DFT results

- Ti₂ClF₇ (space group #8): r2SCAN+rVV10 V/N 14.7 A^3/atom